First-principles data

Calculations on Cr2Sr2BaO8 (#5) with r²SCAN+U yield a first-neighbor distance r(Cr–O) of 1.69 angstrom, a first-neighbor distance r(Sr–O) of 2.51 angstrom and a first-neighbor distance r(Ba–O) of 2.68 angstrom.
Calculations on K2Ti2O5 (C2/m) with r2SCAN yield a first-neighbor distance r(Ti–O) of 1.71 angstrom and a first-neighbor distance r(K–O) of 2.70 angstrom.
Calculations on SmNaTe2 (#166) with r²SCAN+rVV10 yield a first-neighbor distance r(Sm–Te) of 3.14 angstrom and a first-neighbor distance r(Na–Te) of 3.22 angstrom.
With r2SCAN, we obtain for AuO (#15) a first-neighbor distance r(Au–O) of 2.02 angstrom.
With r²SCAN+rVV10, we obtain for GaYS3 (#40) a first-neighbor distance r(Ga–S) of 2.23 angstrom and a first-neighbor distance r(Y–S) of 2.66 angstrom.
With r²SCAN+U+rVV10, we obtain for Fe(H2PO4)2·2H2O (#14) a first-neighbor distance r(H–O) of 0.99 angstrom, a first-neighbor distance r(P–O) of 1.51 angstrom and a first-neighbor distance r(Fe–O) of 2.11 angstrom.
Calculations on ZnCr2Te4 (Fd-3m) with r²SCAN+rVV10 yield a first-neighbor distance r(Zn–Te) of 2.64 angstrom and a first-neighbor distance r(Cr–Te) of 2.74 angstrom.
With r2SCAN, we obtain for Ca5SeS4 (#12) a first-neighbor distance r(Ca–S) of 2.83 angstrom and a first-neighbor distance r(Ca–Se) of 2.91 angstrom.
Calculations on α-VBiPbO5 with r2SCAN yield a first-neighbor distance r(V–O) of 1.69 angstrom, a first-neighbor distance r(Bi–O) of 2.12 angstrom and a first-neighbor distance r(Pb–O) of 2.40 angstrom.
Calculations on V2FeAg2RbO8 (#147) with r²SCAN+U yield a first-neighbor distance r(V–O) of 1.66 angstrom, a first-neighbor distance r(Fe–O) of 2.01 angstrom, a first-neighbor distance r(Ag–O) of 2.32 angstrom and a first-neighbor distance r(Rb–O) of 3.03 angstrom.
With r²SCAN+rVV10, we obtain for HfSn2F8 (C2/m) a first-neighbor distance r(Hf–F) of 2.00 angstrom and a first-neighbor distance r(Sn–F) of 2.09 angstrom.
With r²SCAN+rVV10, we obtain for CrTeSe4 (#10) a first-neighbor distance r(Cr–Se) of 2.52 angstrom and a first-neighbor distance r(Te–Se) of 2.72 angstrom.
With r2SCAN, we obtain for Ba2PuN3 (Cmcm) a first-neighbor distance r(Pu–N) of 1.95 angstrom and a first-neighbor distance r(Ba–N) of 2.81 angstrom.
Calculations on Ag5(PO4)Se (P4/nmm) with r2SCAN yield a first-neighbor distance r(P–O) of 1.55 angstrom, a first-neighbor distance r(Ag–O) of 2.36 angstrom and a first-neighbor distance r(Ag–Se) of 2.58 angstrom.
With r2SCAN, we obtain for BaZnSi3O8 (P-1) a first-neighbor distance r(Si–O) of 1.58 angstrom, a first-neighbor distance r(Zn–O) of 1.90 angstrom and a first-neighbor distance r(Ba–O) of 2.69 angstrom.
With r²SCAN+rVV10, we obtain for In2Se2S (#109) a first-neighbor distance r(In–S) of 2.41 angstrom and a first-neighbor distance r(In–Se) of 2.60 angstrom.